Computed values

Task: estimate the transition-state theory on rev-vdW-DF2//r2SCAN+rVV10 (no better than guessing on published processes) result for the initial uptake of bis(ethylcyclopentadienyl)ruthenium after the inhibitor aniline (100 Pa; a layer with a one-molecule gap in each cell wherever it stays) on clean Ru(0001) vs. SiOCH modelled as methylated a-SiO2 with 2.8 Si-CH3/nm² and 1.4 OH/nm² (precursor at 10 Pa) (remark: this method missed its lab check on sticking probabilities; first steps on ideal surfaces, not a film's selectivity; one patch of a glass that a learned potential made; the limits are for a further step that takes 1 s or no time; the slab may have a lower form; this approach missed its lab check on selectivity; uptake on Ru(0001) may be too high; uptake on SiOCH is rough).
Answer: lower bound on the uptake rate on Ru(0001) relative to that on SiOCH at 150 °C, as log10 19.1 and upper limit of log10 of the uptake rate on Ru(0001) over that on SiOCH at 150 °C 22.0